Simulation summary

When W2Ru5Al (Amm2) is calculated with PBEsol (remark: without LO-TO splitting), the highest Γ-point phonon frequency is 353 cm-1.

We ran MACE-MPA-0 (machine-learned potential) on CdPb3S6Sn2 (Amm2) and found that its average volume per atom is 25.8 A^3/atom.

When PbSiSn2 (P3m1) (lattice parameters set to Sn2GeSi values) is calculated with HSE06, the computed energy gap is 0.00 eV.

When C4SiTa2Ti (P2/m) is calculated with PBEsol, the density of states within about 0.2 eV of the Fermi energy is 0.320 states/eV per atom, the arithmetic mean of the Voigt and Reuss shear moduli is 177.2 GPa, the Young's modulus (Voigt–Reuss–Hill average) is 441.4 GPa, the ν_VRH is 0.245, the longitudinal sound velocity vl (polycrystalline) is 7.250 km/s and the polycrystalline shear wave velocity is 4.213 km/s.